Calculated properties

According to HSE06 on r²SCAN geometries, an O atom (bonded to 1 In and 2 Ga at 1.81 to 2.11 Å) in amorphous In-Ga-Zn-O (In:Ga:Zn = 2:3:1) (no defects, quench #6) (remark: such values missed their lab check; a learned potential made the glass) has a ¹⁷O quadrupolar coupling constant C_Q of 4.41 MHz.
According to r²SCAN, an O atom (bonded to 3 In and 1 Zn at 1.97 to 2.28 Å) in a-InZnO (In:Zn = 1:1) (no defects, quench #6) (remark: such values missed their lab check; a learned potential made the glass) has a ¹⁷O quadrupolar coupling constant C_Q of -2.75 MHz and a ηQ of 0.84.
According to r²SCAN, an O atom (bonded to 1 In and 3 Zn at 1.95 to 2.18 Å) in a-InZnO (In:Zn = 1:5) (no defects, quench #4) (remark: such values missed their lab check; a learned potential made the glass) has a ¹⁷O quadrupolar coupling constant C_Q of 0.46 MHz and a ηQ of 0.60.
According to r²SCAN, an O atom (bonded to 2 In and 1 Ga; 3.23 Å from the defect) at an O vacancy holding one H (charge -1; as H on metal; the missing O was bonded to 3 In and 1 Zn; nearest metals In at 2.0 Å, In at 2.0 Å, Zn at 2.3 Å, In at 2.7 Å and Zn at 3.2 Å) in amorphous In-Ga-Zn-O (In:Ga:Zn = 4:2:3) (remark: such values missed their lab check; a learned potential made the glass; it may ionize in a larger cell; metals trap two of the electrons, and in HSE06 such forms are almost never as stable as charge +1) has a ¹⁷O quadrupolar coupling constant C_Q of 4.37 MHz and a ηQ of 0.46.